Computed values

At the r2SCAN level, CsSO3Cl [P21/c] shows an average volume per atom of 21.1 Å3/atom.
According to r2SCAN, YNi4ZnGa2 [R-3m] has a D(E_F) of 0.55 per eV per atom.